Relaxed structures from a DFT study of Ge on As's site at the perfect screw dislocation in GaAs (F-43m)

They can include metastable forms and reference structures, such as a clean host or a free molecule. Learned potentials proposed many of the starting structures, and made any amorphous part.

The defect in the dipole's cell (As287Ga288Ge), relaxed in r2SCAN:
576
Lattice="21.2493 -19.6576 2.0034 20.655 19.6576 -2.0062 0 0 16.0337" pbc="T T T"
Ga 30.108 10.232 -0.972
As 27.777 9.466 -0.757
Ga 13.839 6.886 -0.675
As 13.845 9.338 -0.743
As 25.47 6.179 -0.566
Ga 16.157 10.176 -0.597
Ga 23.126 10.259 -0.571
As 16.155 12.631 -0.561
Ga 25.43 13.559 -0.596
As 18.512 6.122 -0.507
Ga 20.823 6.962 -0.49
As 20.812 9.419 -0.533
As 23.115 12.717 -0.51
Ga 18.463 13.474 -0.475
Ga 18.541 3.67 -0.361
As 18.441 15.928 -0.326
Ga 20.738 16.783 -0.298
Ga 40.733 0.4 0.027
As 20.666 19.232 -0.029
Ga 5.788 0.485 0.11
Ga 30.022 0.525 0.309
As 25.703 -3.655 0.382
Ga 14.12 -2.955 0.383
As 5.687 2.925 0.384
Ga 35.972 3.599 0.434
Ga 28.021 -2.81 0.459
As 33.668 2.722 0.608
Ga 8.002 3.699 0.619
As 11.851 -3.881 0.693
As 8.008 6.165 0.733
As 30.406 -6.94 0.832
Ga 11.81 -6.298 0.774
Ga 31.29 6.952 0.906
As 10.335 9.404 0.981
As 31.292 9.412 0.984
As 9.459 -6.969 1.119
Ga 10.328 6.943 1.062
Ga 32.716 -6.142 1.201
As 28.944 6.25 1.214
Ga 12.667 10.175 1.211
As 32.699 -3.663 1.292
As 12.726 2.785 1.33
Ga 28.964 3.825 1.288
Ga 26.617 10.28 1.289
As 15.018 6.088 1.374
Ga 24.306 6.995 1.445
As 17.326 9.376 1.424
As 24.298 9.453 1.417
As 26.616 12.743 1.361
Ga 14.982 13.449 1.429
Ga 7.04 -2.767 1.525
Ga 15.03 3.631 1.521
As 21.993 6.154 1.522
Ga 17.333 6.92 1.474
Ga 19.638 10.215 1.473
As 19.627 12.67 1.524
Ga 21.935 13.513 1.519
As 4.739 -3.638 1.582
Ga 35.029 -2.926 1.585
As 26.67 2.904 1.576
As 10.711 -0.567 1.659
As 19.712 2.85 1.679
Ga 22.016 3.698 1.664
As 21.901 15.966 1.678
As 34.883 -0.48 1.902
Ga 12.944 0.369 1.917
Ga 26.615 0.433 1.898
As 17.501 -0.452 2.023
As 24.343 -0.396 1.98
Ga 2.285 0.439 2.003
Ga 19.794 0.402 1.969
Ga 37.208 0.369 2.005
As 6.958 -0.331 2.094
As 20.008 -16.807 2.295
Ga 22.308 -15.952 2.308
As 22.198 -3.69 2.285
Ga 17.569 -2.904 2.275
Ga 24.502 -2.837 2.322
As 22.284 -13.497 2.446
As 19.922 -6.988 2.443
Ga 22.232 -6.144 2.445
As 15.268 -3.751 2.404
As 37.166 2.811 2.391
Ga 4.532 3.733 2.406
Ga 17.622 -12.747 2.494
Ga 24.595 -12.659 2.518
As 17.619 -10.287 2.546
As 24.594 -10.201 2.547
Ga 19.931 -9.445 2.494
Ga 15.278 -6.206 2.541
As 15.308 -13.589 2.594
As 26.913 -6.901 2.603
As 29.27 -3.621 2.605
Ga 10.61 -2.914 2.613
Ga 26.907 -9.356 2.678
As 9.174 3.015 2.721
Ga 32.479 3.631 2.741
Ga 12.966 -9.478 2.762
As 12.968 -7.027 2.775
Ga 29.245 -6.089 2.78
As 32.477 6.1 2.839
Ga 30.033 0.604 2.895
Ga 30.113 10.247 3.039
Ga 9.075 0.61 3.066
As 11.522 6.109 3.135
As 33.92 -7.033 3.201
Ga 8.289 -6.1 3.187
Ga 11.522 3.642 3.229
As 30.13 3.009 3.255
Ga 13.841 6.916 3.335
Ga 27.785 7.009 3.271
As 13.833 9.376 3.266
As 27.783 9.466 3.266
As 8.313 -3.628 3.36
Ga 31.572 -2.906 3.358
As 25.47 6.185 3.444
Ga 16.153 10.188 3.411
Ga 23.123 10.251 3.437
As 16.145 12.643 3.447
Ga 25.426 13.55 3.404
As 18.505 6.111 3.501
Ga 20.817 6.955 3.516
As 20.809 9.411 3.475
As 23.114 12.708 3.496
Ga 18.456 13.482 3.535
As 36.221 -3.756 3.569
Ga 3.544 -2.833 3.645
As 16.218 2.809 3.584
Ga 18.529 3.655 3.648
Ga 25.495 3.728 3.564
Ga 38.52 -2.907 3.695
As 23.188 2.887 3.686
As 18.427 15.937 3.686
Ga 20.727 16.789 3.715
As 38.454 -0.455 3.947
As 27.914 -0.331 3.881
As 3.389 -0.393 3.989
As 20.959 -0.423 3.995
Ga 16.262 0.371 3.967
Ga 23.238 0.437 3.967
Ga 40.745 0.4 4
As 20.64 19.239 3.991
As 13.934 -0.481 4.069
Ga 5.654 0.441 4.074
Ga 33.893 0.359 4.056
As 23.48 -16.77 4.288
Ga 18.821 -16.002 4.33
As 18.736 -3.726 4.292
Ga 21.037 -2.874 4.262
As 31.657 -0.567 4.324
Ga 18.76 -6.181 4.441
As 25.695 -3.636 4.388
Ga 14.076 -2.927 4.39
Ga 28.001 -2.767 4.447
As 5.709 2.909 4.394
As 18.799 -13.544 4.477
As 25.761 -13.471 4.528
Ga 21.111 -12.698 4.459
As 21.104 -10.24 4.5
Ga 23.419 -9.398 4.535
As 16.452 -7.022 4.53
As 23.412 -6.94 4.474
Ga 35.979 3.626 4.459
Ga 14.144 -12.766 4.644
Ga 16.456 -9.478 4.567
Ga 25.728 -6.096 4.563
As 33.677 2.779 4.648
Ga 28.074 -12.65 4.699
As 14.145 -10.312 4.715
As 28.076 -10.198 4.704
As 11.743 -3.662 4.679
Ga 7.996 3.835 4.679
As 30.413 -6.964 4.849
Ga 11.758 -6.147 4.775
As 7.987 6.257 4.756
Ga 30.403 -9.418 4.934
Ga 31.284 6.936 4.908
As 10.339 9.414 4.991
As 31.288 9.399 4.986
As 9.45 -6.945 5.136
Ga 10.332 6.957 5.069
Ga 32.766 -6.294 5.201
As 28.961 6.166 5.235
As 32.803 -3.879 5.283
Ga 28.963 3.699 5.35
Ga 12.666 10.182 5.252
Ga 26.604 10.292 5.294
As 12.719 2.735 5.368
As 15.013 6.072 5.378
As 17.324 9.373 5.428
As 24.293 9.448 5.426
As 26.599 12.744 5.372
Ga 7.06 -2.809 5.499
Ga 15.027 3.608 5.537
As 21.988 6.156 5.529
Ga 17.328 6.915 5.482
Ga 24.3 6.99 5.455
Ga 19.638 10.215 5.479
As 19.63 12.672 5.527
Ga 14.981 13.445 5.451
Ga 21.941 13.517 5.524
As 4.746 -3.654 5.582
Ga 35.074 -2.958 5.592
As 26.645 2.919 5.585
Ga 9.039 0.557 5.672
As 19.711 2.85 5.684
Ga 22.015 3.701 5.667
As 21.912 15.974 5.679
As 35.135 -0.509 5.937
Ga 19.778 0.4 5.945
Ga 26.745 0.475 5.865
As 17.496 -0.461 5.97
As 6.832 -0.388 6.024
As 24.436 -0.379 5.983
Ga 2.278 0.439 6.047
Ga 37.376 0.37 6.018
Ga 12.848 0.329 6.133
As 20.006 -16.81 6.298
Ga 22.306 -15.96 6.311
As 22.208 -3.681 6.3
Ga 17.559 -2.91 6.269
Ga 24.512 -2.824 6.339
As 15.26 -3.76 6.384
As 37.192 2.807 6.393
Ga 4.528 3.731 6.388
As 22.285 -13.504 6.452
Ga 17.627 -12.737 6.506
Ga 24.596 -12.662 6.527
Ga 19.935 -9.439 6.505
As 19.926 -6.981 6.456
Ga 15.275 -6.215 6.536
Ga 22.238 -6.138 6.457
As 15.315 -13.571 6.615
As 17.622 -10.278 6.559
As 24.589 -10.207 6.554
As 26.901 -6.926 6.605
As 29.228 -3.649 6.586
Ga 12.961 -9.484 6.735
Ga 26.907 -9.383 6.681
As 12.958 -7.028 6.721
As 9.169 2.871 6.653
Ga 29.223 -6.105 6.78
Ga 10.608 -3.014 6.826
Ga 32.43 3.635 6.791
As 31.637 -0.585 6.93
As 32.46 6.102 6.854
Ga 30.108 10.233 7.045
As 10.694 -0.588 7.083
As 11.507 6.103 7.138
Ga 8.268 -6.107 7.208
Ga 31.571 -3.013 7.178
Ga 11.477 3.641 7.205
Ga 27.774 7.027 7.244
As 33.914 -7.026 7.269
As 30.12 2.865 7.329
Ga 13.839 6.889 7.341
As 13.843 9.342 7.271
As 27.775 9.472 7.257
As 8.271 -3.649 7.401
As 25.468 6.181 7.449
Ga 16.156 10.178 7.419
Ga 23.126 10.259 7.446
Ga 25.43 13.559 7.421
As 18.512 6.123 7.511
Ga 20.823 6.963 7.527
As 20.812 9.419 7.485
As 16.153 12.632 7.456
As 23.115 12.717 7.507
Ga 18.461 13.474 7.542
As 36.214 -3.762 7.607
Ga 3.56 -2.825 7.647
As 16.242 2.816 7.6
Ga 25.488 3.724 7.598
Ga 38.512 -2.911 7.718
As 23.178 2.887 7.691
Ga 18.541 3.67 7.656
As 18.44 15.928 7.691
Ga 20.737 16.783 7.719
Ga 33.802 0.314 7.871
Ga 23.226 0.435 7.939
As 38.459 -0.463 8.014
As 3.486 -0.381 8.002
As 20.93 -0.419 7.988
As 27.789 -0.395 7.957
Ga 16.427 0.38 7.971
Ga 40.735 0.399 8.037
As 20.664 19.232 7.985
As 14.186 -0.503 8.056
Ga 5.789 0.484 8.127
As 23.473 -16.768 8.3
Ga 18.833 -15.993 8.339
As 18.721 -3.72 8.298
Ga 21.023 -2.869 8.265
Ga 18.75 -6.177 8.449
As 25.696 -3.657 8.397
Ga 14.121 -2.954 8.4
Ga 29.989 0.563 8.366
As 5.687 2.924 8.401
As 18.807 -13.54 8.484
As 25.763 -13.471 8.54
Ga 21.115 -12.698 8.465
As 21.106 -10.243 8.507
Ga 23.418 -9.403 8.544
As 16.439 -7.015 8.54
As 23.408 -6.948 8.483
Ga 28.014 -2.819 8.494
Ga 35.973 3.601 8.454
Ga 16.445 -9.474 8.577
Ga 25.722 -6.11 8.571
As 33.669 2.727 8.63
Ga 8.001 3.699 8.636
Ga 14.13 -12.751 8.658
Ga 28.07 -12.629 8.742
As 14.125 -10.286 8.724
As 28.075 -10.181 8.73
As 11.852 -3.881 8.71
As 8.008 6.165 8.75
Ga 11.811 -6.297 8.79
Ga 30.408 -9.407 8.946
As 30.404 -6.946 8.852
Ga 31.291 6.953 8.925
As 10.335 9.403 8.998
As 31.293 9.413 9
As 9.46 -6.968 9.136
Ga 10.328 6.944 9.079
Ga 32.714 -6.145 9.217
As 28.94 6.266 9.226
Ga 12.666 10.177 9.228
As 32.69 -3.674 9.325
As 12.726 2.785 9.347
Ga 28.954 3.845 9.297
Ga 26.617 10.28 9.307
As 15.018 6.09 9.39
As 17.325 9.377 9.441
As 24.298 9.453 9.434
As 26.616 12.743 9.378
Ga 14.978 13.453 9.446
Ga 7.04 -2.766 9.543
Ga 15.03 3.632 9.537
As 21.994 6.154 9.539
Ga 17.332 6.922 9.491
Ga 24.307 6.996 9.463
Ga 19.637 10.216 9.49
As 19.625 12.671 9.541
Ga 21.934 13.514 9.536
As 4.739 -3.638 9.599
Ga 35.022 -2.925 9.599
As 26.668 2.904 9.589
As 10.711 -0.567 9.677
As 19.713 2.85 9.696
Ga 22.017 3.697 9.682
As 21.899 15.967 9.695
As 34.909 -0.483 9.926
Ga 12.944 0.37 9.935
Ga 26.607 0.431 9.904
As 17.503 -0.452 10.04
As 24.336 -0.398 9.993
Ga 2.283 0.439 10.019
Ga 19.796 0.402 9.986
Ga 37.221 0.367 10.015
As 6.957 -0.331 10.111
As 20.006 -16.809 10.311
Ga 22.307 -15.954 10.325
As 22.195 -3.692 10.302
Ga 17.57 -2.904 10.292
Ga 24.499 -2.839 10.338
As 15.269 -3.751 10.421
As 37.167 2.811 10.41
Ga 4.532 3.732 10.423
As 22.282 -13.5 10.463
Ga 17.622 -12.747 10.512
Ga 24.592 -12.663 10.535
Ga 19.931 -9.446 10.511
As 19.921 -6.988 10.46
Ga 22.23 -6.145 10.462
As 15.308 -13.588 10.612
As 17.618 -10.287 10.563
As 24.589 -10.205 10.563
As 26.905 -6.91 10.618
Ga 15.279 -6.205 10.558
As 29.269 -3.637 10.608
Ga 10.61 -2.913 10.63
Ga 26.901 -9.362 10.695
As 9.174 3.015 10.738
Ga 12.967 -9.477 10.778
As 12.969 -7.026 10.791
Ga 29.231 -6.092 10.794
Ga 32.478 3.629 10.777
As 32.479 6.099 10.856
Ga 30.052 0.619 10.959
Ga 9.074 0.61 11.083
Ga 30.113 10.248 11.057
As 33.918 -7.033 11.22
Ga 8.289 -6.1 11.204
Ga 11.522 3.643 11.246
As 11.522 6.11 11.152
As 30.118 3.031 11.255
Ga 27.786 7.009 11.292
As 13.832 9.378 11.284
As 27.784 9.466 11.285
As 8.313 -3.628 11.377
Ga 31.563 -2.849 11.373
Ga 13.841 6.918 11.352
Ga 16.151 10.191 11.428
Ga 25.426 13.549 11.422
As 18.505 6.111 11.518
As 25.471 6.185 11.461
Ga 20.818 6.955 11.533
As 20.809 9.412 11.492
Ga 23.123 10.251 11.455
As 16.143 12.646 11.464
As 23.113 12.708 11.513
As 36.218 -3.754 11.586
As 16.218 2.81 11.601
Ga 25.498 3.728 11.58
Ga 18.453 13.484 11.552
Ga 38.516 -2.906 11.711
Ga 3.543 -2.833 11.663
As 23.191 2.887 11.703
Ga 18.53 3.655 11.665
As 18.425 15.939 11.702
Ga 20.724 16.79 11.733
As 27.902 -0.325 11.884
As 38.457 -0.454 11.965
As 3.386 -0.393 12.007
As 20.962 -0.423 12.014
Ga 16.263 0.371 11.984
Ga 23.242 0.437 11.984
Ga 40.745 0.4 12.017
As 20.637 19.24 12.011
As 13.935 -0.481 12.086
Ga 33.876 0.339 12.081
Ga 5.652 0.441 12.091
As 23.479 -16.77 12.305
Ga 18.819 -16.002 12.347
As 18.737 -3.726 12.31
Ga 21.038 -2.873 12.279
Ge 31.668 -0.556 12.29
As 25.696 -3.636 12.401
Ga 14.077 -2.927 12.407
Ga 28.004 -2.763 12.445
As 5.708 2.909 12.411
As 18.8 -13.543 12.494
As 25.76 -13.472 12.545
Ga 21.111 -12.698 12.476
As 21.104 -10.24 12.517
As 16.452 -7.021 12.547
As 23.41 -6.94 12.491
Ga 18.761 -6.18 12.458
Ga 35.98 3.637 12.479
Ga 16.456 -9.477 12.584
Ga 23.418 -9.398 12.551
Ga 25.726 -6.095 12.578
Ga 14.145 -12.764 12.663
Ga 28.073 -12.65 12.716
As 14.146 -10.31 12.732
As 28.076 -10.199 12.721
As 11.743 -3.662 12.696
As 33.693 2.778 12.672
Ga 7.995 3.836 12.697
Ga 11.759 -6.147 12.792
As 7.986 6.257 12.773
As 30.414 -6.962 12.861
Ga 31.287 6.936 12.925
Ga 30.401 -9.414 12.951
As 10.339 9.415 13.008
As 31.288 9.399 13.003
Ga 10.332 6.959 13.086
As 9.451 -6.945 13.153
Ga 32.769 -6.29 13.225
As 32.805 -3.885 13.288
As 28.964 6.161 13.255
Ga 12.667 10.181 13.273
Ga 26.605 10.289 13.313
As 12.719 2.735 13.385
Ga 28.969 3.692 13.369
As 15.012 6.072 13.394
As 17.324 9.374 13.444
As 24.294 9.447 13.443
As 26.6 12.742 13.389
Ga 7.059 -2.809 13.516
As 21.988 6.155 13.546
Ga 17.328 6.915 13.499
Ga 24.301 6.989 13.473
Ga 19.638 10.215 13.496
As 19.63 12.673 13.543
Ga 14.98 13.447 13.47
Ga 21.941 13.518 13.541
As 4.746 -3.654 13.599
Ga 35.064 -2.956 13.609
As 26.649 2.919 13.603
Ga 15.027 3.608 13.553
Ga 9.039 0.557 13.689
As 19.712 2.85 13.701
Ga 22.017 3.7 13.685
As 21.912 15.974 13.695
Ga 26.748 0.474 13.874
As 17.498 -0.461 13.987
As 35.15 -0.507 13.956
As 6.831 -0.388 14.041
As 24.439 -0.38 14.004
Ga 19.78 0.4 13.963
Ga 37.38 0.37 14.041
Ga 12.848 0.329 14.15
Ga 2.275 0.439 14.065
As 20.006 -16.809 14.315
Ga 22.306 -15.96 14.327
As 22.211 -3.68 14.318
Ga 17.56 -2.909 14.286
As 15.261 -3.76 14.402
Ga 24.517 -2.824 14.354
As 37.195 2.808 14.41
Ga 4.528 3.732 14.405
As 22.286 -13.504 14.469
Ga 17.631 -12.731 14.523
Ga 24.596 -12.661 14.543
Ga 19.937 -9.436 14.522
As 19.928 -6.979 14.473
Ga 22.24 -6.136 14.474
As 15.321 -13.562 14.633
As 17.625 -10.273 14.576
As 24.589 -10.206 14.571
As 26.903 -6.923 14.62
Ga 15.276 -6.215 14.553
As 29.236 -3.642 14.591
Ga 26.908 -9.38 14.696
As 12.959 -7.027 14.739
As 9.168 2.871 14.67
Ga 12.961 -9.484 14.752
Ga 29.224 -6.097 14.79
Ga 10.608 -3.014 14.842
Ga 32.443 3.635 14.795
As 31.64 -0.573 14.88
As 32.461 6.103 14.872
As 10.694 -0.589 15.099
Ga 8.268 -6.107 15.225
Ga 31.581 -2.984 15.174
Ga 11.477 3.641 15.221
As 11.507 6.103 15.154
As 33.917 -7.03 15.291
Ga 27.778 7.018 15.265
As 8.27 -3.65 15.418
As 30.132 2.857 15.352
As 36.215 -3.759 15.623
As 16.242 2.816 15.616
Ga 25.49 3.722 15.616
Ga 38.51 -2.909 15.737
Ga 3.559 -2.825 15.664
As 23.18 2.887 15.709
Ga 33.773 0.302 15.864
As 38.457 -0.462 16.041
As 3.486 -0.38 16.019
As 20.933 -0.419 16.007
As 27.795 -0.389 15.981
Ga 16.426 0.379 15.987
Ga 23.23 0.435 15.959
As 14.185 -0.504 16.073
As 23.472 -16.767 16.317
As 18.723 -3.719 16.315
Ga 21.025 -2.869 16.283
Ga 18.834 -15.991 16.357
As 18.809 -13.537 16.501
Ga 21.117 -12.696 16.482
As 21.108 -10.24 16.524
As 23.412 -6.945 16.5
Ga 18.751 -6.176 16.466
As 25.763 -13.47 16.557
Ga 16.446 -9.472 16.594
Ga 23.421 -9.4 16.561
As 16.439 -7.014 16.557
Ga 25.728 -6.108 16.586
Ga 14.131 -12.749 16.674
As 14.125 -10.284 16.741
As 28.077 -10.178 16.746
Ga 28.07 -12.627 16.759
Ga 30.41 -9.403 16.962
